First-principles data

formula & system & functional & remark & vertical ionization energy [eV] & adiabatic ionization energy [eV] & vertical electron affinity [eV] \\
\hline
gaseous ReCl3 & name: rhenium trichloride & B2GP-PLYP-D3(BJ)//ωB97X-D3(BJ) & not checked against measurements & 8.75 & 8.13 & 2.51 \\